Calculated properties

We ran r2SCAN+rVV10 on the reaction O(g) → O(surface) on initially unpassivated aluminum (110) surface with oxygen adsorbed to an areal density of 26.7 atoms/nm² (0.90 nm^2 surface supercell) (remark: this method missed its lab check; a rebuilt layer, which a real surface needn't reach) and found that its average reaction energy from zero to this coverage is -8.00 eV.

We ran rev-vdW-DF2//r2SCAN+rVV10 on the reaction H(surface) + 1/2 Br2(g) → Br(surface) + 1/2 H2(g) on partially Br-substituted Si(100)-(2×1):H (one H per dimer atom, 3.4 H nm⁻² exchanged for Br) (1.18 nm^2 surface supercell) (remark: r2SCAN+rVV10 missed its lab check on metals) and found that its average reaction energy from zero to this coverage is -1.36 eV.

We ran (RPA+rSE)@PBEsol//r2SCAN+rVV10 on the reaction N(surface) + 3 HCl(g) → 3 Cl(surface) + NH3(g) on initially bare β-Si3N4(10-10) surface after substitution of 3 Cl for each of 3.0 N atoms per nm² (1.32 nm^2 surface supercell) (remark: not checked against measurements; a rebuilt layer, which a real surface needn't reach; this coverage is unstable against its neighbours, or a lower structure was missed) and found that its average reaction energy from zero to this coverage is -3.70 eV.

We ran RPBE//r2SCAN+rVV10 on the reaction 1/2 Cl2(g) → Cl(surface) on initially bare Ge(100), with buckled dimers (p(2×2)), after adsorbing 4.7 Cl per nm² (1.28 nm² cell) (remark: r2SCAN+rVV10 missed its lab check on metals) and found that its average reaction energy from zero to this coverage is -1.77 eV and its mean differential reaction energy over the coverage step from 3.1 per nm² to this coverage is -1.71 eV.

When the reaction HBr(g) → HBr(surface, split or whole) on initially clean InP(110) with 2.0 adsorbed HBr molecules per nm² (1.47 nm^2 surface supercell) is calculated with (RPA+rSE)@PBEsol//r2SCAN+rVV10 (remark: r2SCAN+rVV10 missed its lab check on metals), the average reaction energy from zero to this coverage is -1.80 eV.

We ran RPBE//r2SCAN+rVV10 on the reaction H(g) → H(surface) on initially clean diamond(100)-(2×1) with symmetric dimers after adsorption of 19.8 H atoms per nm² (1.01 nm^2 surface supercell) (remark: r2SCAN+rVV10 missed its lab check on metals; a rebuilt layer, which a real surface needn't reach; r2SCAN+rVV10's magnetism here may be an artefact) and found that its average reaction energy from zero to this coverage is -3.64 eV.

We ran (RPA+rSE)@PBEsol//r2SCAN+rVV10 on the reaction O(surface) + 2 HF(g) → 2 F(surface) + H2O(g) on rearranged form of bare β-Ga2O3(010), after replacing 2.9 O per nm² by 2 F each (1.37 nm² cell) (remark: not checked against measurements; a rebuilt layer, which a real surface needn't reach) and found that its average reaction energy from zero to this coverage is -2.40 eV.

When the reaction N(g) → N(surface) on initially unpassivated copper (111) surface with nitrogen adsorbed to an areal density of 9.1 atoms/nm² (0.66 nm^2 surface supercell) is calculated with rev-vdW-DF2//r2SCAN+rVV10 (remark: r2SCAN+rVV10 missed its lab check; a rebuilt layer, which a real surface needn't reach), the average reaction energy from zero to this coverage is -4.22 eV.

We ran HSE06//r2SCAN+rVV10 on the reaction OH(surface) + 1/2 Cl2(g) → Cl(surface) + 1/2 O2(g) + 1/2 H2(g) on Si0.5Ge0.5(100), with OH on each dimer's Si and H on its Ge, on alternate sides of the row, after replacing 0.8 OH per nm² by Cl (1.23 nm^2 surface supercell) (remark: r2SCAN+rVV10 missed its lab check on metals; one random arrangement of the alloy) and found that its average reaction energy from zero to this coverage is 1.41 eV.

We ran r2SCAN+rVV10 on the reaction O(surface) + 2 HF(g) → 2 F(surface) + H2O(g) on fluorinated wurtzite-phase ZnO(0001) precovered with 5.6 F atoms/nm² in bridging positions, where 3.7 O atoms/nm² have each been exchanged for 2 more F atoms (1.08 nm^2 surface supercell) (remark: not checked against measurements; the polar slab has an unscreened field) and found that its average reaction energy from zero to this coverage is -1.79 eV and its mean differential reaction energy over the coverage step from 2.8 per nm² to this coverage is -1.66 eV.

We ran RPBE//r2SCAN+rVV10 on the reaction O(surface) + H2S(g) → S(surface) + H2O(g) on rearranged form of bare monoclinic HfO2(001), after replacing 0.9 O per nm² by S (1.05 nm^2 surface supercell) (remark: not checked against measurements) and found that its average reaction energy from zero to this coverage is -0.13 eV.

We ran rev-vdW-DF2//r2SCAN+rVV10 on the reaction HCl(g) → HCl(surface, split or whole) on AlN(10-10), with one NH2 on each top Al and one H on each top N, after adsorbing 1.1 HCl per nm² (0.93 nm^2 surface supercell) (remark: not checked against measurements) and found that its average reaction energy from zero to this coverage is -1.48 eV.